Computed values

Within r2SCAN+U, marokite (CaMn2O4) is found to have a mean phonon frequency (Ca) of 238 cm-1, a mean phonon frequency (Mn) of 269 cm-1 and a mean phonon frequency (O) of 428 cm-1.

Cu2MgSiSe4 [I-42m] was studied in r2SCAN meta-GGA, where its mean phonon frequency (Cu) equals 117 cm-1, its mean phonon frequency (Mg) equals 234 cm-1, its mean phonon frequency (Si) equals 352 cm-1 and its mean phonon frequency (Se) equals 157 cm-1.